crystal & symmetry & case & lab value & functional & remark & result \\
\hline
HfNbV2O8 & Pmmm & - & - & PBE+U & doubtful: it includes the strain energy of another functional's geometry & alloy formation enthalpy from the Pmmm parent compounds HfV$_{3}$O$_{8}$ and HfNb$_{3}$O$_{8}$ -99.97 meV per atom \\
ScGaAl2O6 & R3 & neutral Sc vacancy, 40-atom cell, from the pure elements & - & DFT-PBE & - & E$_{f}$ 12.41 eV \\
Nb2 W3 & C2/m, No. 12 & - & - & SevenNet-0 (machine-learned potential) & - & bulk modulus B 238 GPa \\
β-silicon nitride & - & (0001) face, film thickness 4.4 Å & Si3N4 (phase not stated): mean surface energy 1.8 J/m² (clean powder) & AM05 & doubtful: it includes the strain energy of another functional's geometry & surface energy γ 3.05 J/m^2 \\
C15b Be$_{5}$Au & - & Si atom occupying a Be lattice site (SiBe) (6-fold site), doped with 20% silicon & - & DFT-PBEsol & - & electronic DOS in a window of about ±0.4 eV centered on the Fermi energy 0.268 states/eV per atom \\
Al4 Cu3 & C2/m, No. 12 & (100) face, film thickness 13.0 Å & - & DFT-PBE & - & work function φ 4.29 eV \\
Ge1 O2 Zn1 & Pm, No. 6 & - & - & MACE-MPA-0 (machine-learned potential) & - & V/N 15.8 A^3/atom \\
H6 K1 La1 Zn1 & P3m1, No. 156 & neutral vacancy on the K sublattice (VK), 54-atom supercell, elemental reference states & - & WC & doubtful: it includes the strain energy of another functional's geometry & E$_{f}$ 2.21 eV \\
Hf1 Nb1 O9 Sr3 Ta1 & Amm2, No. 38 & - & - & MACE-MPA-0 (machine-learned potential) & - & V/N 13.8 A^3/atom \\
L10 NiPd & - & - & - & PET-OMat-S (machine-learned potential) & - & lowest optical phonon frequency at Γ (imaginary shown as negative) 180.6 1/cm \\
Al1 B1 In2 N4 & I$\bar{4}$, No. 82 & Cd atom occupying an In lattice site (CdIn) (site 2 of 2), 1 in every 10 substituted & - & DFT-r2SCAN & - & total magnetic moment per cell 0.994 μ_B; largest local magnetic moment (spin contribution) 0.110 μ_B \\
Al2 Ga2 N3 P1 & Fmm2, No. 42 & - & - & optB88-vdW & doubtful: it includes the strain energy of another functional's geometry & alloy formation enthalpy from the P$\bar{4}$m2 parent compounds GaAlP$_{2}$ and GaAlN$_{2}$ 176.1 meV per atom \\
Au1 K1 S1 & Cmcm, No. 63 & (100) face, film thickness 9.4 Å & - & HSE06@PBE & - & calculated E$_{gap}$ 2.92 eV \\
ZnGa$_{2}$S$_{4}$ (zinc thiogallate) & R$\bar{3}$m, No. 166 & isolated sheet, number of layers: 2 & - & PET-OMAD-S+D3(BJ) (machine-learned potential) & - & cleavage energy 0.42 J/m^2 \\
linnaeite (tricobalt tetrasulfide) & - & - & - & DFT-PBE & - & electronic DOS in a window of about ±0.4 eV centered on the Fermi energy 0.662 states/eV per atom \\
O2 Rh1 S2 W1 & Cmmm, No. 65 & (010) face, film thickness 16.0 Å & - & DFT-PBEsol & - & work function φ 5.63 eV \\
Ag1 Ge1 La3 S7 & P6$_{3}$, No. 173 & neutral vacancy on the S sublattice (VS) (site 3 of 3), 24-site supercell & - & DFT-PBE & - & mean outward displacement of first-shell atoms from the defect site -0.396 Å; largest displacement magnitude among host-lattice atoms 0.401 Å \\
As3 Cd8 P3 Rb2 & P2/m, No. 10 & - & - & DFT-PBEsol & - & calculated E$_{gap}$ 0.00 eV \\
Al3 Cu1 & P4/mmm, No. 123 & (110) face, film thickness 5.9 Å & - & DFT-PBEsol & - & surface energy γ 1.31 J/m^2 \\
rock-salt PbTe & Fm-3m & neutral Te vacancy, 32-atom cell & - & DFT-PBEsol & - & mean outward displacement of first-shell atoms from the defect site -0.118 Å; largest displacement magnitude among host-lattice atoms 0.452 Å \\
Hf5Zr2NbN8 & Pm & - & - & PET-OMAD-S (machine-learned potential) & - & Voigt–Reuss–Hill shear modulus 146.4 GPa; aggregate Young's modulus Y (VRH) 369.8 GPa; Poisson's ratio ν$_{H}$ in the Hill approximation 0.263 \\
Al1 As2 B1 & - & (11$\bar{2}$0) slab, thickness ≈ 9 Å, indexed as {110} in the underlying cubic cell, P substituted for the outermost As & - & DFT-HSE06 & - & calculated minimum vertical band gap 1.526 eV \\
Al3 As1 Ga1 P3 & R3m, No. 160 & neutral vacancy on the P sublattice (VP) (next to 1 Al and 3 Ga), 32-site supercell & - & DFT (LDA) & - & calculated E$_{gap}$ (HOMO-LUMO) 0.000 eV \\
CoCu & P63/mmc & (10-10) surface, 8.5 Å film & - & SevenNet-0 (machine-learned potential) & - & surface energy γ 1.59 J/m^2 \\
Pb1 S2 Ta1 & P6$_{3}$/mmc, No. 194 & O atom occupying a S lattice site (OS), doped with 6.25% oxygen & - & DFT-r2SCAN & - & electronic DOS in a window of about ±0.4 eV centered on the Fermi energy 0.266 states/eV per atom \\
1T-hafnium disulfide & - & - & - & PBE0@PBE & - & calculated minimum vertical band gap 3.581 eV \\
Ga4 S3 Se1 & Cm, No. 8 & isolated sheet, number of layers: 2 & - & PBE+D3 & doubtful & E$_{vac}$ − E$_{CBM}$ 3.97 eV \\
CrMo3C2N2 & P-6m2 & (11-20) surface, 4.2 Å film & - & DFT-r2SCAN & doubtful: it includes the strain energy of another functional's geometry & surface energy γ 2.95 J/m^2 \\
BaTiO$_{3}$ (barium titanate) & Amm2, No. 38 & P atom occupying an O lattice site (PO) (next to 2 Ti), 1 in every 18 substituted & - & SevenNet-l3i5+D3(BJ) (machine-learned potential) & - & substitutional energy 6.35 eV \\
hexagonal close-packed aluminum & - & - & - & MS2 & - & electronic DOS in a window of about ±0.4 eV centered on the Fermi energy 0.413 states/eV per atom \\
baddeleyite-type TiO2 & P21/c & (001) surface, 5.0 Å film & TiO2 (rutile, P42/mnm): mean surface energy 2.2 J/m² (anhydrous surface) & PET-MAD-S 1.6 (machine-learned potential) & - & surface energy γ 0.83 J/m^2 \\
Hf3 Sn1 Zr2 & Pmm2, No. 25 & Y atom occupying a Zr lattice site (YZr) (site 3 of 3), 1 in every 8 substituted & - & DFT-PBE & - & electronic DOS in a window of about ±0.4 eV centered on the Fermi energy 0.951 states/eV per atom \\